compound, space group, case, functional, remark, result
cubic carbon (C), "Fd-3m, #227", "point defect Hg(C), N↑ − N↓ equivalent to 3 μB at q = +1 and 2 μB at q = 0", DFT-r2SCAN, the spin is unsure; such energies were too low in their lab check, "photon energy of vertical emission on electron capture at charge +1, if radiative 2.92 eV; vertical electron photoionization energy of the defect in charge state 0 3.20 eV; vertical emission energy for radiative capture of a hole by the defect in charge state 0 1.15 eV; vertical photoionization energy for hole emission from charge state +1 1.44 eV"
the gas-phase reaction CH3CHCHC(CH3)O → CH3C(O)CHCHCH2 + H, -, -, a collision-limit estimate on ωB97M-V//PBE0-D3(BJ) with Lindemann falloff, not checked against measurements, upper-limit log10 k (k in s⁻¹) at 300 °C with 100 Pa of N2 as bath gas -15.4
orthorhombic titanium disilicide (TiSi2), "Fddd, #70", "Ag diffusion via vacancies, replacing titanium, paired with a vacancy on the Ti sublattice, a shortest and c longest axis, rich limits from elemental solids or vacancy formation energy falling to zero, secondary compounds ignored", optB86b-vdW on r²SCAN geometries, the same calculation in r2SCAN missed its lab check; an upper bound; diffusion in real samples may be far faster, "Ea for diffusion, equilibrium cv, Ti-rich 7.59 eV; Ea for diffusion, equilibrium cv, Si-rich 5.94 eV"
"AlN (wurtzite), Mg content 25% and Ta content 12.5% of cation sites", -, "unstressed, disorder represented by a single Al30Mg12Ta6N48 quasirandom cell", r²SCAN+rVV10, -, average Born effective charge of Al perpendicular to the c axis 2.63 e; mean BEC of Al along c 2.73 e; average Born effective charge of Ta perpendicular to the c axis 3.75 e; mean BEC of Ta along c 4.47 e; average Born effective charge of Mg perpendicular to the c axis 1.82 e; mean BEC of Mg along c 2.03 e
clean Si(001)-(2×1) surface, -, "reaction SiH2Cl2(g) → SiHCl2* + H* (dissociative adsorption; SiHCl2 goes to the Sn atom and H to the Si atom) at the two atoms of one dimer (bare Si and bare Sn), 2.36 nm² simulation cell", rev-vdW-DF2//r²SCAN+rVV10, r2SCAN+rVV10 missed its lab check on barriers; the saddle covers only part of the step, energy barrier measured from the adsorbed state 0.33 eV; apparent barrier referenced to separated reactants -0.19 eV
monoclinic (P21/c) ZrO2, -, "clamped to the polar phase's (101) plane at +2% biaxial strain, in its own lowest orientation", r²SCAN+rVV10, not checked against measurements, "mean static relative permittivity at constant strain 20.4; static permittivity normal to the film (at fixed strain, with its long axis at about 45° to the film's normal, its twofold axis in the film's plane and the normal within its obtuse angle) 22.4; tr(ε∞)/3 5.04; lowest principal static κ at fixed strain 18.4; middle eigenvalue of the static dielectric tensor at fixed strain 20.0; largest principal static εr at constant strain 22.9"
clean (110) surface of tungsten, -, "reaction Hf(NMe2)4 → C8H23HfN4* + H* (by C-H scission; Hf(NMe2)4 = tetrakis(dimethylamido)hafnium) at a full inhibitor layer of trimethoxy(phenyl)silane (bound by SiPh(OMe)3 → SiC9H13O3* + ½ H2; 1.3 per nm²), less one molecule per cell,, 1.48 nm² periodic slab model", optB88-vdW//r²SCAN+rVV10, not checked against measurements, "transition-state energy referenced to the reactants at infinite separation -2.04 eV; reaction barrier from the adsorbed state 0.46 eV; ΔETS = ETS(with inhibitor) − ETS(without inhibitor), best site on each surface 0.89 eV; ΔEr for forming the adsorbed products from the non-interacting reactants -3.34 eV"
cubic iridium (Ir), "Fm-3m, #225", "(310)-oriented surface, 15.8 Å thick slab, relaxed (1×1) surface cell, cleaved between planes 0.61 Å apart, topmost Ir atom", DFT-r2SCAN, -, out-of-plane displacement Δz from the bulk site (positive outward) -0.18 Å; magnitude of the lateral shift from the unrelaxed bulk position 0.02 Å; Bader charge -0.07 e; nearest-neighbor Ir-Ir distance 2.581 Å
gas-phase reaction SnH2(C2H4) → SnH2 + C2H4, -, -, a collision-limit estimate on CCSD(T)//PBE0-D3(BJ), not checked against measurements, "log10(k∞,max/s⁻¹) at 200 °C 11.3; log10(k∞,max/s⁻¹) at 300 °C 12.2; log10(k∞,max/s⁻¹) at 400 °C 12.8"
gaseous Ru(guan)2, -, "guan: N,N'-diisopropyl-2-dimethylamidoguanidinato", PBE0-D3(BJ), -, spin-state splitting EBS-singlet − E_triplet 55.6 kJ mol⁻¹
N at the Rh(111)/TiN(111) coincidence interface with Ti-terminated TiN, -, "1 solute per 1.00 nm², 16:13 surface unit cell match, twist angle 13.9°, TiN strain -0.4% and -0.4%", DFT-r2SCAN, "not checked against measurements; an idealized interface, with no sites tried inside the TiN", "ΔE_seg for the lowest-energy segregation site, bulk Rh interstitial reference (negative = attractive) -2.04 eV"
H2 on EtCp-precovered Ru(0001) (2.5 EtCp/nm²), -, periodic surface cell of 1.59 square nanometres, r²SCAN+rVV10//rev-vdW-DF2, "the same calculation in rev-vdW-DF2 missed its lab check on clean surfaces; an adsorbed state may be short-lived; only a state on top of the layer, and a chemisorbed one may have been missed", adsorption energy E_ads (negative = bound) -0.11 eV
SiCl(CH3)3 adsorbed on the Ni(111) surface, -, -, rev-vdW-DF2, -, ΔZPVE on adsorption 0 eV; Bader charge on the adsorbate (net) 0.01 e; ΔΦ upon adsorption (1 adsorbate per 0.85 nm²) -1.34 eV; harmonic ν_max of the adsorbate 3031 1/cm
β-silicon nitride, -, "point defect Ga(Si), charge 0, spin 1/2, about Cs symmetry, nucleus: Si with 4 N at 1.72 to 1.74 Å, 4.22 Å from the atom with the most spin, mean of 2 alike", DFT-HSE06, -, Voronoi spin population of the atom 0.000 electrons
dissociation of adsorbed Cu(CH3C(O)CHC(CH2)O)(acac) into Cu(acac)* and CH3C(O)CHC(CH2)O* on Cu(111), -, acac: acetylacetonate, RPBE//rev-vdW-DF2, -, activation barrier relative to the adsorbed reactant 0.51 eV
theta-tantalum nitride, -, "N-vacancy-assisted migration of N-site O, path: the lowest for long-range travel within one plane", RPBE, not checked against measurements, migration energy barrier 3.48 eV
indium cluster (n = 2) on a monolayer WSe2 support, -, "minimum-energy configuration found, non-reacted with the surface", rev-vdW-DF2, the same calculation in r2SCAN+rVV10 missed its lab check, cluster binding energy per atom vs. separated adatoms on the surface (positive = bound) 0.24 eV; dissociation energy for loss of one atom as an isolated adatom 0.48 eV; energy released per atom on forming the adsorbed cluster from free gas-phase atoms (positive if exothermic) 1.18 eV
Y adatom on free-standing monovacancy graphene (one C atom missing), -, -, RPBE on r²SCAN+rVV10 geometries, the same calculation in r2SCAN+rVV10 missed its lab check, "adsorption energy at the most stable site, relative to the isolated atom (positive = bound) 5.68 eV; transition-state energy relative to the isolated atom, for passage through the sheet -0.54 eV; energy change from an adatom on the pristine sheet to the most stable site -4.73 eV; ΔETS for passing through the sheet (ref. adatom on pristine sheet) 0.41 eV"
gaseous GeMe3(NH2), -, name: aminotrimethylgermane, binary-encounter-Bethe (BEB) theory on Hartree-Fock orbitals with an ωB97M-V threshold, not checked against measurements, total cross section for ionization by electron impact at 10 eV 0.135 Å²; total cross section for ionization by electron impact at 12 eV 0.560 Å²; total cross section for ionization by electron impact at 15 eV 1.76 Å²; total cross section for ionization by electron impact at 20 eV 5.19 Å²; total cross section for ionization by electron impact at 30 eV 10.1 Å²; total cross section for ionization by electron impact at 50 eV 14.0 Å²
a-Al2O3 slab with 7.2 surface OH per nm², -, "reaction O-[C4H12NSi]* + MoO2Cl2 → O-MoOCl2(O[C4H12NSi])* at a full inhibitor layer of bis(dimethylamino)dimethylsilane (bound by SiMe2(NMe2)2 + H* → SiC4H12N* + C2H7N; 1.8 per nm²), less one molecule per cell,, 1.11 nm² periodic slab model", ωB97M-V//r²SCAN+rVV10, not checked against measurements; an unconfirmed saddle; one patch of a glass that a learned potential made; other bonds change too; the slab has a lower form, transition-state energy referenced to the reactants at infinite separation -0.22 eV; reaction barrier from the adsorbed state 1.18 eV
gas-phase dissociative electron attachment e⁻ + SiF2(NHtBu) → SiF2⁻ + NHtBu, -, -, B2GP-PLYP-D3(BJ)//ωB97X-D3(BJ), not checked against measurements, thermodynamic energy threshold E_thr at 0 K 2.12 eV
amorphous oxide with a metal composition of In:Ga:Zn = 2:3:1, -, "O atom (bonded to 2 In and 1 Ga; 3.59 Å from the defect) at an O vacancy holding two H (charge +2; as one H on metal and a hydroxyl; the missing O was bonded to 2 In, 1 Ga and 1 Zn; nearest metals Ga at 1.8 Å, In at 2.2 Å, Zn at 2.5 Å, In at 2.5 Å and In at 3.6 Å)", DFT-r2SCAN, such values missed their lab check; a learned potential made the glass, C_Q(¹⁷O) 5.89 MHz; quadrupolar asymmetry parameter ηQ 0.34
clean NiAl(110) surface after uptake of 17.3 Br atoms/nm², -, in-plane supercell area: 0.92 nm2, r²SCAN+rVV10, "a rebuilt layer, which a real surface needn't reach", "mean net atomic charge (Bader) before modification, surface Al that gains 1 added Br neighbours 1.51 e; mean net atomic charge (Bader) after modification, surface Al with 1 added Br neighbours 1.83 e; pre-modification average Al–Ni back-bond distance (bonds that remain unbroken) at surface Al sites that bind 1 added Br 2.513 Å; average backbond length to Ni after the modification for surface Al bound to 1 of the added Br (intact backbonds only) 2.487 Å"
the aqueous cleavage of the Ge-S bond of GeH2(OH)-SGeH3 (a cluster model of GeS2) by HCl, -, "3 further explicit waters, etchant at 1 mol/L, its parts already together, direct path with no adduct", r²SCAN-D4/SMD//B3LYP-D4, this method missed its lab check, ΔG‡ at 25 °C (maximum rise in G from the reactants or any prior minimum) 56.7 kJ mol⁻¹; base-10 logarithm of the per-bond Eyring rate in s⁻¹ at 25 °C and a pre-associated etchant concentration of 1 mol L⁻¹ 2.9